DFT results

## NiTeO4 (space group P2_1/c, no. 14), neutral vacant O site (Va_O)
r²SCAN+U results
net moment change per monovacancy (ΔM_vac): 0.00 μ_B